Simulation summary

formula  symmetry  case  theory  V/N [Å³ per atom]
Ti2Ag5  No. 139  +1.5% uniaxial strain parallel to [100]  EAM (force field)  17.5